DFT results

| Crystal | Case | Method | Remark | Result |
|---|---|---|---|---|
| bare Al(111) surface | surface Al atom (bonded to 6 Al, and to N of the adsorbate; 0.3 Å above the adsorbate-free surface's top heavy atom) beside the adsorbed product of the step SiMe3* → SiMe2* + Me* (earlier: SiMe3(NMe2) dissociates at its bond to NMe2), coverage 0.91 per nm² | r²SCAN ΔSCF on r²SCAN+rVV10 geometries | its lab check passed, but had no case like this; the product may have lower forms | aluminum 2p3/2 electron binding energy below the Fermi level after calibration against a single experimental peak 72.95 eV; Al 2p3/2 chemical shift referenced to the substrate's own Al 2p3/2 line 0.30 eV; initial-state part of BE(Al 2p3/2) − BE(substrate Al 2p3/2) 0.28 eV; Al 2p3/2 final-state shift vs. the substrate line 0.02 eV |
| clean (110) surface of NiAl | surface Al atom (bonded to 6 Ni and 2 Al, and to F of the adsorbate; 0.1 Å above the adsorbate-free surface's top heavy atom) beside reacted CF2 (split into CF (on Al and Ni) and F (on Al)), coverage 1.08 per nm² | r²SCAN ΔSCF on r²SCAN+rVV10 geometries | its lab check passed, but had no case like this; its calibration, in a metal, may not carry over; other products may be lower | aluminum 2p3/2 electron binding energy below the Fermi level after calibration against a single experimental peak 72.92 eV |
| Si(111), with one Cl on each top Si atom | Al atom (in C2H6Al; bonded to 2 C, and to Cl of the surface) of reacted AlMe3 (split into C2H6AlCl (with Cl from the slab, with no bond to the surface) and CH3 (on Si)), coverage 0.87 per nm² | HSE06 ΔSCF on r²SCAN+rVV10 geometries | its lab check passed, but had no case like this; its calibration, in a metal, may not carry over; other products may be lower | aluminum 2p3/2 ionisation energy referred to the adsorbate-free surface's vacuum level after calibration against a single measured line 79.27 eV |
| amorphous Al2O3 with 7.2 F atoms/nm² | surface Al atom (bonded to 5 O, and to F of the adsorbate; 5.5 Å below the adsorbate-free surface's top heavy atom) beside reacted HF (split into F (on Al) and H (on O)), coverage 0.90 per nm² | HSE06 ΔSCF on r²SCAN+rVV10 geometries | its lab check passed, but had no case like this; one small patch, and a learned potential made the glass; the surface is metastable, as it has a lower form; its calibration, in a metal, may not carry over; other products may be lower | aluminum 2p3/2 ionisation energy referred to the adsorbate-free surface's vacuum level after calibration against a single measured line 81.19 eV |
| amorphous SiO2 surface at a coverage of 4.1 Si-CH3 groups per nm² | Al atom (bonded to 3 C, and to O of the surface) of intact adsorbed AlMe3, coverage 0.69 per nm² | PBEsol ΔSCF on r²SCAN+rVV10 geometries | its lab check passed, but had no case like this; one small patch, and a learned potential made the glass; its calibration, in a metal, may not carry over; at best metastable, as a reacted form is lower | aluminum 2p3/2 ionisation energy referred to the adsorbate-free surface's vacuum level after calibration against a single measured line 77.21 eV |
| clean c-TaN(100) with a distorted structure | Al atom (bonded to 3 Cl, and to N of the surface) of intact adsorbed AlCl3, coverage 0.65 per nm² | r²SCAN ΔSCF on r²SCAN+rVV10 geometries | its lab check passed, but had no case like this; the thin slab distorts; the surface is metastable, as it has a lower form; the slab is probably too thin, so it may be 0.4 eV off; its calibration, in a metal, may not carry over | aluminum 2p3/2 electron binding energy below the Fermi level after calibration against a single experimental peak 75.48 eV |
| CoSi2(111) (bare, Si-Co-Si termination) | Al atom (in C4H10AlO; bonded to O and C, and to Co of the surface) of reacted AlMe2(OiPr) (split into C4H10AlO (on Co and Si) and CH3 (on Si)), coverage 0.91 per nm² | r²SCAN ΔSCF on r²SCAN+rVV10 geometries | its lab check passed, but had no case like this; its calibration, in a metal, may not carry over; other products may be lower | aluminum 2p3/2 electron binding energy below the Fermi level after calibration against a single experimental peak 73.27 eV |
| clean (10-10) surface of AlN | surface Al atom (bonded to 3 N, and to S of the adsorbate; level with the adsorbate-free surface's top heavy atom; Al-N 1.85 to 1.91 Å, Al-adsorbate S 2.39 Å) beside reacted EtSH (split into C2H5S (on Al) and H (on N)), coverage 1.08 per nm² | HSE06 ΔSCF on r²SCAN+rVV10 geometries | its lab check passed, but had no case like this; its calibration, in a metal, may not carry over; other products may be lower | aluminum 2p3/2 ionisation energy referred to the adsorbate-free surface's vacuum level after calibration against a single measured line 78.37 eV |